formula	space group	method	calculated electronic band gap [eV]
TaRh6In5	Cmmm	DFT (r2SCAN)	0.00
monoclinic In₂Se₄Sn	C2/m, no. 12	r²SCAN+rVV10	0.00
triclinic Cu₃Te₁₂Y₇	P1, no. 1	hybrid DFT (HSE06)	1.00
FePt7N16	R-3	DFT (r2SCAN)	0.24